Computed values

Crystal	Symmetry	Theory	CBM effective mass [m_0]
AgScSe$_2$	P3m1, No. 156	PBEsol+U	0.77